DFT results

crystal	space group	system	theory	result
CsHg intermetallic	P-1, no. 2	gold substitutional on mercury (7-fold site), 1-in-16 replacement	optPBE-vdW	electronic DOS in a window of about ±0.4 eV centered on the Fermi energy 0.701 states/eV per atom
Ta2Nb2TiC5	R3m	neutral C vacancy (next to 3 Nb and 3 Ti), 40-atom cell	SOGGA	electronic DOS in a window of about ±0.4 eV centered on the Fermi energy 0.346 states/eV per atom
Mg3Sc4Rh intermetallic	P4/mmm, no. 123	-	PBEsol	electronic DOS in a window of about ±0.4 eV centered on the Fermi energy 0.948 states/eV per atom; spin polarisation near the Fermi level 2.39 %; maximum spin magnetic moment on a single atom 0.085 μB
SnSTe	I41md, no. 109	neutral antisite tellurium on the tin sublattice, 24 atoms per supercell	AM05	electronic DOS in a window of about ±0.4 eV centered on the Fermi energy 0.334 states/eV per atom